PBE0@PBE run on GaTeCl (Pnnm), sheet, 3 layers finished: calculated lowest direct bandgap = 3.713 eV
PBE run on TaNbAsP (Imm2), (100) surface, 6.7 Å film finished: WF = 4.84 eV